Simulation summary

SrNiO3 [P63mc], (10-10) surface, 13.9 Å film by r2SCAN+rVV10 → ionization potential (IP) 4.49 eV
KCNS [Pbcm], (010) surface, 13.1 Å film by PBEsol → ionization potential (IP) 5.97 eV
In2AlNP2 [Imm2], (100) surface, 9.4 Å film by HSEsol → ionization potential (IP) 5.52 eV
Ga2AlSb3 [Cmc21], (100) surface plane, slab thickness = 13.0 Å by TASK → ionization potential (IP) 4.91 eV
CaS2O6 [R3], sheet, 2 layers by HSE06+D3 → ionization potential (IP) 9.30 eV
In7GaSe8 [R3m], isolated sheet, 1L by r2SCAN+rVV10 (remark: doubtful) → ionization potential (IP) 6.27 eV
In3GaP4 [I-42m], (100) surface plane, slab thickness = 11.5 Å by r²SCAN → ionization potential (IP) 5.50 eV
MgH2OCl2 [Pnma], (100) surface plane, slab thickness = 4.4 Å by N12-SX → ionization potential (IP) 8.08 eV
CdSn4Se5 [I4/m], (100) surface plane, slab thickness = 9.3 Å by HSE06 → ionization potential (IP) 4.69 eV
BaCuBiSe3 [P21/m], (010) surface plane, slab thickness = 8.3 Å by N12 → ionization potential (IP) 4.10 eV
TlF, (010)-oriented slab, roughly 9 angstroms thick by rMGGAC → ionization potential (IP) 5.41 eV
Ca2MgSe3 [Immm], (100) surface, 4.0 Å film by r²SCAN → ionization potential (IP) 5.13 eV
CdHg2Zn2Se5 [Imm2], (100) surface plane, slab thickness = 8.3 Å by SG4 → ionization potential (IP) 5.25 eV
FrVTe2 [C2/c], (001) surface plane, slab thickness = 11.3 Å by PBEsol → ionization potential (IP) 3.91 eV
YScInN3 [Pmmn], (010) surface plane, slab thickness = 4.7 Å by SCAN+rVV10 → ionization potential (IP) 4.00 eV
In5P3Sb2 [C2], (100) surface plane, slab thickness = 9.7 Å by r²SCAN → ionization potential (IP) 4.52 eV